Computed values

[PBEsol] rhombohedral SrMg2ScAu4 (R-3m, #166), neutral Mg-on-Sc antisite defect (Mg(Sc)), 32-atom simulation cell, with respect to the elemental phases: E_f = 0.69 eV
[optB88-vdW] tetragonal Ca2Ir2GaSi (P4mm, #99), neutral Si-on-Ga antisite defect (Si(Ga)), 24-atom simulation cell, with respect to the elemental phases (remark: doubtful: it includes the strain energy of another functional's geometry): E_f = -0.45 eV
[N12] orthorhombic HfTaNb6 (Amm2, #38), neutral Nb vacancy (V(Nb)) (site 4 of 4), 32-atom simulation cell, with respect to the elemental phases (remark: doubtful: it includes the strain energy of another functional's geometry): E_f = 2.78 eV
[r2SCAN] tetragonal La2GaAl7 (P-4m2, #115), neutral Al vacancy (V(Al)) (site 2 of 5), 30-atom simulation cell, with respect to the elemental phases: E_f = 0.70 eV